Calculated properties

Y3NiIn3Si2 (P31m), neutral Y-on-In antisite, 27-atom cell, from the pure elements by r²SCAN -> E$_{f}$ 0.13 eV
Ta3Sn (P4/mmm), neutral Ta vacancy (site 1 of 2), 32-atom cell, Sn-rich by GGA-PBEsol -> E$_{f}$ 2.42 eV
Au$_{3}$In$_{2}$Sb (C2/m), neutral antimony vacancy (V$_{Sb}$), relative to the pure elements, supercell of 36 atoms by HSE (remark: doubtful: it includes the strain energy of another functional's geometry) -> E$_{f}$ 0.83 eV
Mo$_{3}$VS$_{6}$Se$_{2}$ (P3m1), neutral oxygen interstitial (O$_{i}$), relative to the pure elements, supercell of 36 atoms by r²SCAN (remark: doubtful: it includes the strain energy of another functional's geometry) -> E$_{f}$ -0.55 eV
GaAl2N2As (P1), neutral As vacancy (site 1 of 2), 24-atom cell, from the pure elements by PET-OMat-S (machine-learned potential) -> E$_{f}$ 0.98 eV
Hf$_{3}$Ti$_{2}$Se$_{9}$Te (P3m1), neutral hydrogen interstitial (H$_{i}$), relative to the pure elements, supercell of 45 atoms by r²SCAN (remark: doubtful: it includes the strain energy of another functional's geometry) -> E$_{f}$ 0.91 eV
RbLiPdF$_{6}$ (P312), neutral fluorine vacancy (V$_{F}$), relative to the pure elements, supercell of 27 atoms by optB86b-vdW (remark: doubtful: it includes the strain energy of another functional's geometry) -> E$_{f}$ 2.78 eV
Co4ZnGa3 (P4/mmm), neutral Zn vacancy, 32-atom cell, from the pure elements by GGA-PBEsol -> E$_{f}$ 2.53 eV
Ga$_{7}$AlAs$_{2}$Sb$_{6}$ (Cm), neutral oxygen interstitial (O$_{i}$), relative to the pure elements, supercell of 32 atoms by vdW-DF (remark: doubtful: it includes the strain energy of another functional's geometry) -> E$_{f}$ -1.56 eV
La$_{8}$Sb$_{5}$Te (I$\bar{4}$), neutral lanthanum vacancy (V$_{La}$) (site 1 of 2), relative to the pure elements, supercell of 28 atoms by PET-OMAD-S (machine-learned potential) -> E$_{f}$ 1.67 eV
GaAlS2Se (Cm), neutral S vacancy (2-fold site), 30-atom cell, from the pure elements by r²SCAN+D3(BJ)-ATM -> E$_{f}$ 2.31 eV
Ga$_{3}$AlAs$_{4}$ (Pmm2), neutral arsenic-on-aluminum antisite defect (As$_{Al}$), relative to the pure elements, supercell of 32 atoms by rVV10 (remark: doubtful: it includes the strain energy of another functional's geometry) -> E$_{f}$ 2.45 eV
Sr3La3Si4 (C2), neutral Sr-on-La antisite (site 1 of 2), 30-atom cell, from the pure elements by GGA-PBEsol -> E$_{f}$ 0.67 eV
Ti$_{5}$TaC$_{5}$ (P$\bar{1}$), neutral carbon vacancy (V$_{C}$) (site 2 of 3), relative to the pure elements, supercell of 33 atoms by GGA-PBEsol (remark: doubtful: it relaxed to a cell whose proportions differ from the given one's by over 8%) -> E$_{f}$ 2.08 eV
YPt$_{3}$P (Pm), neutral platinum vacancy (V$_{Pt}$) (12-fold site), relative to the pure elements, supercell of 30 atoms by rev-vdW-DF2 (remark: doubtful: it includes the strain energy of another functional's geometry) -> E$_{f}$ 1.65 eV
TaNbSi$_{3}$C$_{5}$ (P3m1), neutral lithium interstitial (Li$_{i}$), relative to the pure elements, supercell of 40 atoms by r²SCAN -> E$_{f}$ 0.69 eV
Sc$_{3}$As$_{2}$ (Pnma), neutral scandium vacancy (V$_{Sc}$) (site 1 of 3), As-rich case, periodic cell with 40 atoms by r²SCAN -> E$_{f}$ 0.40 eV
Sc$_{2}$Rh$_{4}$ZnGa (P4/mmm), neutral zinc-on-rhodium antisite defect (Zn$_{Rh}$), relative to the pure elements, supercell of 32 atoms by r²SCAN+SOC (remark: doubtful: it includes the strain energy of another functional's geometry) -> E$_{f}$ 1.34 eV
Ba$_{2}$AuO$_{2}$Cl (R$\bar{3}$m), neutral barium vacancy (V$_{Ba}$), relative to the pure elements, supercell of 42 atoms by HSE (remark: doubtful: it includes the strain energy of another functional's geometry) -> E$_{f}$ 7.95 eV
SrMg$_{2}$AuGa (I4mm), neutral gallium vacancy (V$_{Ga}$), relative to the pure elements, supercell of 25 atoms by HSE (remark: doubtful: it includes the strain energy of another functional's geometry) -> E$_{f}$ 0.77 eV
Rh$_{2}$ZnIn$_{5}$ (P4$_{2}$/m), neutral indium-on-zinc antisite defect (In$_{Zn}$), relative to the pure elements, supercell of 32 atoms by GGA-PBEsol -> E$_{f}$ -0.01 eV
Ti8C4N3O (R-3m), neutral Ti vacancy (next to 3 C, 2 N and 1 O), 32-atom cell, from the pure elements by DFT-LDA (remark: doubtful: it includes the strain energy of another functional's geometry) -> E$_{f}$ 5.95 eV
InGa7Te2Se6 (P3m1), neutral In interstitial, 48-atom cell, from the pure elements by HSE06+D3(BJ) (remark: doubtful: it includes the strain energy of another functional's geometry) -> E$_{f}$ 1.60 eV
In$_{6}$GaBi (P4/mmm), neutral gallium self-interstitial (Ga$_{i}$), relative to the pure elements, supercell of 32 atoms by r²SCAN -> E$_{f}$ 0.26 eV